Simulation summary

HSE06 run on InAl4P5 (space group Cm) (remark: doubtful: it includes the strain energy of another functional's geometry) finished: formation energy from the elements = -0.6 eV atom⁻¹
PBEsol run on Fe5Ni (space group C2/m) (remark: not the ground state) finished: formation energy from the elements = 0.1 eV atom⁻¹
r2SCAN+rVV10 run on W2Pt3Pd (space group Pmm2) (remark: doubtful: it includes the strain energy of another functional's geometry) finished: formation energy from the elements = -0.3 eV atom⁻¹
r2SCAN run on Ti2MoCo2IrSi3 (space group Pm) finished: formation energy from the elements = -0.7 eV atom⁻¹
MACE-MPA-0 (machine-learned potential) run on ScIn2N3 (space group P-3m1) finished: formation energy from the elements = -0.5 eV atom⁻¹
r2SCAN run on HfAg4Au4 (space group Cm) finished: formation energy from the elements = -0.1 eV atom⁻¹
LDA run on ZnAlGaSe4 (space group Imma) finished: formation energy from the elements = -0.7 eV atom⁻¹
mBEEF run on AgCu3 (space group Imma) (remark: doubtful: it includes the strain energy of another functional's geometry) finished: formation energy from the elements = 0.1 eV atom⁻¹
SCAN run on GaAlSe3 (space group Cmc21) (remark: doubtful: it includes the strain energy of another functional's geometry) finished: formation energy from the elements = -0.7 eV atom⁻¹
MACE-MPA-0+D3(BJ) (machine-learned potential) run on AlInGa3P5 (space group Cm) finished: formation energy from the elements = -0.4 eV atom⁻¹
r2SCAN run on ZrTi3Co4Ge4 (space group Cm) finished: formation energy from the elements = -0.5 eV atom⁻¹
HSE06 run on VHfNbC3 (space group P3m1) (remark: doubtful: it includes the strain energy of another functional's geometry) finished: formation energy from the elements = -0.7 eV atom⁻¹
SCAN+rVV10 run on PdFe6 (space group C2/m) (remark: doubtful: it includes the strain energy of another functional's geometry) finished: formation energy from the elements = -0.1 eV atom⁻¹
PBEsol run on Fe2Rh4Pt3 (space group C2/m) (remark: not the ground state) finished: formation energy from the elements = -0.1 eV atom⁻¹
SevenNet-0 (machine-learned potential) run on BaLa2SnO6 (space group P21/c) finished: formation energy from the elements = -2.8 eV atom⁻¹
r2SCAN+rVV10 run on K2LiGaAs2 (space group Cmce) finished: formation energy from the elements = -0.7 eV atom⁻¹